formula, system, theory, remark, "min. d(C–Ir), adsorbate C to surface Ir [angstrom]"
"RuCp2 adsorbed on Ir(111), with a quarter layer of O in fcc hollows (2×2)", "molecular adsorbate, areal density 0.98 nm⁻²", rev-vdW-DF2, "partly dissociated, with a bond stretched by over 18%", 2.12